Computed values

Calculations on Zn substituting for Ni (site 3 of 4) in Ni4Cu3Al7 in Amm2 (25% Zn) with hybrid DFT (HSE06) yield a N(E) within ~0.4 eV of EF of 0.219 states/eV per atom.
With r2SCAN+rVV10, we obtain for V_Ag⁰ (site 3 of 3) in Mg6Ag5Sn in C2/m (supercell of 24 atoms) a N(E) within ~0.4 eV of EF of 0.281 states/eV per atom.
With DFT (r2SCAN), we obtain for TiVInC in P-3m1 an a-axis length of 3.079 Å and a c-axis length of 13.77 Å.
Calculations on the (010) surface of AlBiS2 in P2/c (10.5 Å film) with TASK (remark: doubtful) yield a vacuum work function of 4.96 eV.
With DFT (r2SCAN), we obtain for V_Ti⁰ (site 1 of 2) in Ti5TaIr2 in P-4m2 (supercell of 32 atoms) a N(E) within ~0.4 eV of EF of 1.101 states/eV per atom.
With hybrid DFT (HSE06), we obtain for the (010) surface of Ga2AlAsSe3 in Cm (9.7 Å film) (remark: doubtful: the cell's symmetry or starting geometry may have kept it from a lower structure) an electron affinity χ of 3.89 eV.
Calculations on a sheet of MnSeTe in P3m1 (3L) with rVV10 yield a magnetic moment of 1.00 μ_B/atom.
With hybrid DFT (HSE06), we obtain for ZrRu2Sn in Fm-3m a N(E) within ~0.4 eV of EF of 0.059 states/eV per atom.